First-principles data

compound & symmetry & case & functional & remark & A$_{iso}$(²⁹Si) [MHz] & b(²⁹Si) (A∥ = a + 2b) [MHz] \\
\hline
4H-carborundum & P6$_{3}$mc, no. 186 & B incorporated on the C sublattice neighboring Cl incorporated on the C sublattice, 4H polytype, charge +1, spin 1/2, on the hexagonal site of C and the quasi-cubic site of C, about Cs symmetry, nucleus: Si with 4 C at 1.88 to 1.91 Å and 1 Si at 2.62 Å, 2.62 Å from the atom with the most spin, mean of 2 alike & PBEsol on HSE06 geometries & the isotropic part lacks core polarization & -28.6 & -1.23 \\
elemental silicon & - & substitutional Bi atom neighboring N in an interstitial position, charge +1, spin 1/2, about Cs symmetry, nucleus: Si with 4 Si at 2.34 to 2.36 Å, 3.73 Å from the atom with the most spin, mean of 2 alike & HSE06 & sensitive to the k-mesh; the isotropic part lacks core polarization & -21.9 & -3.33 \\